At the optB88-vdW//r2SCAN+rVV10 level, the reaction Ru(PhEt)(Et-chd) → Ru(PhEt)* + Et-chd* (Ru(PhEt)(Et-chd) = (1-ethyl-1,4-cyclohexadiene)(ethylbenzene)ruthenium) at a full inhibitor layer of (dimethylamino)trimethylsilane (bound by SiMe3(NMe2) → SiC5H14N* + ½ H2; 1.9 per nm²) on bare Ru(0001) (1.57 nm² cell) (remark: not checked against measurements; from a constrained structure, not a true saddle; the inhibitors move aside, over an unknown barrier) shows a transition-state energy (relative to the separated reactants) of 1.93 eV, an activation barrier (from the adsorbed state) of 2.62 eV and a shift of the transition-state energy by the inhibitor (inhibited less uninhibited surface, each at its best site) of 3.75 eV.
At the r2SCAN+rVV10 level, the reaction [C5H7O2]* + HfCp(NMe2)3 → NMe2* + [C5H7O2]Hf(C5H5)(NMe2)2 (HfCp(NMe2)3 = (cyclopentadienyl)tris(dimethylamido)hafnium) at a full inhibitor layer of acetylacetone (enol) (bound by Hacac + NH2* → C5H7O2* + NH3; 3.4 per nm²), less one molecule per cell, on a-Si<sub>3</sub>N<sub>4</sub> surface bearing 4.3 NH<sub>2</sub> groups and 4.3 NH groups per nm² (1.16 nm² supercell) (remark: not checked against measurements; from a constrained structure, not a true saddle; its edge-sharing tetrahedra may be unusually reactive; one patch of a glass that a learned potential made; the slab has a lower form) shows a transition-state energy (relative to the separated reactants) of 3.43 eV and an activation barrier (from the adsorbed state) of 4.34 eV.
According to r2SCAN+rVV10, the reaction HfCp(NMe2)3 → Hf(C5H5)(NMe2)2* + NMe2* (HfCp(NMe2)3 = (cyclopentadienyl)tris(dimethylamido)hafnium) at a full inhibitor layer of pyrrole (bound by pyrrole → C4H4N* + ½ H2; 4.7 per nm²), less one molecule per cell, on bare W(110) (1.48 nm² cell) (remark: not checked against measurements; from a constrained structure, not a true saddle; the inhibitors move aside, over an unknown barrier) has a transition-state energy (relative to the separated reactants) of 1.67 eV, an activation barrier (from the adsorbed state) of 2.86 eV and a shift of the transition-state energy by the inhibitor (inhibited less uninhibited surface, each at its best site) of 4.64 eV.
According to HSE06-D3(BJ)//r2SCAN+rVV10, the reaction Ru(tmm)(CO)3 → Ru(tmm)(CO)2* + CO (Ru(tmm)(CO)3 = tricarbonyl(trimethylenemethane)ruthenium) at a full inhibitor layer of CF3COOH (bound by CF3COOH + OH* → C2O2F3* + H2O; 3.4 per nm²), less one molecule per cell, on a-SiO<sub>2</sub> (4.1 OH/nm²) (1.45 nm² supercell) (remark: not checked against measurements; an unconfirmed saddle; one patch of a glass that a learned potential made; the slab has a lower form) has a transition-state energy (relative to the separated reactants) of 1.38 eV, an activation barrier (from the adsorbed state) of 1.98 eV and a shift of the transition-state energy by the inhibitor (inhibited less uninhibited surface, each at its best site) of 0.44 eV.